First-principles data

* TaMnCoAl (F-43m): PBE (remark: without LO-TO splitting) maximum zone-center phonon frequency (no LO-TO splitting) 325 cm⁻¹
* MgO2Zn (R-3m): r2SCAN (remark: without LO-TO splitting) maximum zone-center phonon frequency (no LO-TO splitting) 635 cm⁻¹
* CuMg4Se5 (I4/mmm): SevenNet-0 (machine-learned potential) (remark: without LO-TO splitting) maximum zone-center phonon frequency (no LO-TO splitting) 236 cm⁻¹
* Cd2MgS4Zn (Pm): PET-OMat-S (machine-learned potential) (remark: without LO-TO splitting) maximum zone-center phonon frequency (no LO-TO splitting) 323 cm⁻¹